DFT results

| compound | symmetry | system | theory | remark | result |
|---|---|---|---|---|---|
| Lu5Ir2 | C2/c | (001) surface, 3.5 Å film | DFT (PBEsol) | - | workfunction 2.84 eV |
| iridium nickel silicide IrNiSi | No. 216 | - | PET-OMat-S (machine-learned potential) | - | Voigt–Reuss–Hill shear modulus 75.12 GPa; Young's modulus (Voigt–Reuss–Hill average) 201.5 GPa; stiffness matrix element C11 351.4 GPa; stiffness matrix element C12 141.6 GPa; stiffness matrix element C44 59.91 GPa; Poisson's ratio (Voigt–Reuss–Hill average) 0.341 |
| Li2GeF6 | P42/mnm | (001) surface, 8.8 Å film | HSE06 hybrid DFT | - | calculated energy band gap 8.76 eV |
| Ca2MgPd4Sb3 | P-4m2 | - | r2SCAN meta-GGA | - | lattice parameter a 4.453 Å; lattice parameter c 11.01 Å |
| hafnium titanium niobium silicide HfTiNbSi6 | No. 8 | neutral Si vacancy (next to 4 Hf, 1 Nb and 4 Si), 36-atom cell, from the pure elements | HSE06 hybrid DFT | doubtful: it includes the strain energy of another functional's geometry | formation enthalpy 2.34 eV |
| sulvanite-type Cu3VTe4 | No. 215 | Ti replacing vanadium, 1 in 4 | DFT (PBEsol) | - | substitution energy -0.82 eV |
| CaLa4Zn5 | P4/mmm | (110) surface, 10.4 Å film | r2SCAN meta-GGA | - | workfunction 2.93 eV |
| Ba5SrMg4 | P4/mmm | Li substituting for Mg (site 1 of 2), 1 in 16 | vdW-DF3-opt1 | - | electronic density of states near the Fermi level (within about 0.4 eV) 1.117 states/eV per atom |
| In2Ga2AlN5 | I-4m2 | - | HSE06 hybrid DFT | - | calculated width of the largest electronic gap close to E_F 1.973 eV; calculated highest occupied to lowest unoccupied eigenvalue gap 1.973 eV |
| Zn2SSe | No. 8 | neutral Se vacancy (site 1 of 3), 36-atom cell, from the pure elements | r2SCAN meta-GGA | - | formation enthalpy 3.81 eV |
| intermetallic Au2In2SnBi | No. 8 | - | r²SCAN+SOC | doubtful: it includes the strain energy of another functional's geometry | ΔE_mix vs. R-3m AuInBi and R-3m AuInSn -1.728 meV atom⁻¹ |
| Ag2HgGeS4 | No. 121 | Se replacing S, 1 in 16 | RS-DDH+SOC | - | calculated width of the largest electronic gap close to E_F 1.040 eV; calculated highest occupied to lowest unoccupied eigenvalue gap 1.040 eV |